Task: estimate the PET-MAD-S 1.6 (machine-learned potential) result for elpasolite Cs2AgBiBr6.
Answer: volume 36 Å^3/atom

Q: What does DFT-PBEsol give for Li3PSe4 [Pmn21] (-1.6% biaxial strain in the (010) plane)?
A: The volume is 22 Å^3/atom.

Q: What does PET-MAD-S 1.6 (machine-learned potential) give for CsCd4Bi3 [P4/mmm, tetragonal] (under uniaxial strain of +2.4% in the [110] direction)?
A: The volume is 34 Å^3/atom.

Q: What does SevenNet-0 (machine-learned potential) give for KLi2AcBi2 [P-3m1, trigonal]?
A: The volume is 32 Å^3/atom.